DFT results

Compound; Symmetry; Method; ⁷⁵As nuclear quadrupole resonance (NQR) frequency [MHz]
cadmium arsenide CdAs; Pbca; r²SCAN+D4; 59.3
As4S4; C2/c; r²SCAN+D4; 90.8